{"compound": "SnNbF7 (tin niobium fluoride)", "space_group": "P21/m", "system": "missing F atom, site 2e at 0.38 0.25 0.42, in the growth that favours it most", "method": "r2SCAN+rVV10 with HSE06 band edges", "remark": "By its imaginary polar vibration the perfect crystal would distort at 0 K, and these numbers are for the undistorted form", "E_form (E_F at midgap) [eV]": -0.46}
{"compound": "BiCdS2Br", "space_group": "C2/m", "system": "F at the S position, site 4i at 0.36 0 0.95", "method": "r2SCAN with HSE06 band edges", "zero-phonon line for hole capture in charge state 0 [eV]": 2.20, "reorganisation energy λ for hole capture by a centre of charge 0 [eV]": 1.03, "average vibrational quantum for hole capture by a center of charge 0 [meV]": 17, "Huang–Rhys factor S (lower bound, hole capture, q = 0)": 59.8, "classical barrier for nonradiative hole capture in charge state 0 [eV]": 0.33, "free-to-bound emission peak (radiative hole capture, initial q = 0) [eV]": 1.17}
{"compound": "Sr9Cu2Zn4O14 (strontium copper zinc oxide)", "space_group": "C2/m", "system": "Li at the Sr position, site 4i at 0.19 0 0.07, in the growth that favours it most", "method": "r2SCAN with HSE06 band edges", "remark": "further charges may be stable", "E_form (E_F at midgap) [eV]": 0.79}
{"compound": "zinc oxide", "system": "Al–Sn defect pair (Al_Zn–Sn_Zn)", "method": "r²SCAN", "(+3/+1) level relative to the valence band maximum [eV]": 1.03}
{"compound": "YSc3Se6", "space_group": "P21/m", "system": "Zr on Y's site", "method": "r2SCAN with HSE06 band edges", "N_unpaired (q = +1)": 0.00, "N_unpaired (q = 0)": 1}
{"compound": "β-potassium tetrafluoroargentate(II)", "system": "(10-2) facet, terminated by K over F and F", "method": "r²SCAN", "calculated electronic band gap of the surface [eV]": 1.16}
{"compound": "BaAu2O4 (barium gold oxide)", "space_group": "I41/a", "system": "(101) facet, terminated by half a layer of Au over Ba", "method": "r²SCAN", "surface energy per unit area [J m-2]": 1.16}
{"compound": "CdZn3Se4 (cadmium zinc selenide)", "space_group": "Amm2", "system": "missing Zn atom, site 2a at 0 0 0.5", "method": "r2SCAN+rVV10 with HSE06 band edges", "remark": "further charges may be stable", "(−1/−2) level relative to the valence band maximum [eV]": 0.76, "(−1/−2) level's depth below the conduction band minimum [eV]": 1.27}
{"compound": "monoclinic HfO2", "space_group": "P21/c", "system": "vacancy of Hf next to a vacancy of O", "method": "HSE", "remark": "the host may rearrange around v_Hf–v_O(0)", "(0/−2) level relative to the valence band maximum [eV]": 1.66, "(0/−2) level's depth below the conduction band minimum [eV]": 4.03}
{"compound": "La3Ni2B2N3", "space_group": "I4/mmm", "system": "(110) facet, terminated by La3B2N3 over 2 Ni and, on the other side, terminated by 2 Ni over La3B2N3", "method": "r²SCAN", "mean surface energy γ [J m-2]": 1.14, "mean surface stress (f_xx + f_yy)/2 (tension positive) [N/m]": 1.5}
{"compound": "Mg2HgZnSe4", "space_group": "I-42m", "system": "Fe on Mg's site, in the growth that favours it most", "method": "r2SCAN+rVV10 with HSE06 band edges", "E_form (E_F at midgap) [eV]": 0.28}
{"compound": "stannite copper zinc germanium sulfide", "system": "Al at the Zn position, in the growth that favours it most", "method": "r2SCAN with HSE06 band edges", "defect formation energy at the valence band maximum (q = +1) [eV]": -0.17}
{"compound": "cubic zinc sulfide", "system": "Si at the S position", "method": "r2SCAN with HSE06 band edges", "full width at half maximum of the emission band at 300 K for hole capture at charge -1 [eV]": 0.35}
{"compound": "monoclinic ZrO2", "space_group": "P21/c", "system": "Si on Zr's site next to interstitial F", "method": "HSE", "remark": "Si_Zr–F_i(+1) can rearrange into a lower defect; Si_Zr–F_i can rearrange into a lower defect; the host may rearrange around Si_Zr–F_i(+1); the host may rearrange around F_i(0); F_i can rearrange into a lower defect", "binding energy of the complex ((Si_Zr–F_i)^{+1} formed from Si_Zr^{+1} + F_i^{0}, energy released on pairing) [eV]": 0.50}
{"compound": "La6Sn2Si", "space_group": "Amm2", "system": "(011) surface, ending in La over Si", "method": "r²SCAN", "WF [eV]": 2.52}
{"compound": "barium zinc fluoride", "space_group": "Cmc21", "system": "(110) facet, terminated by F over Ba", "method": "r²SCAN", "height of occupied surface states above the valence-band maximum (VBM) [eV]": 0.11, "isotropic surface stress f (tensile positive) [N/m]": 0.3}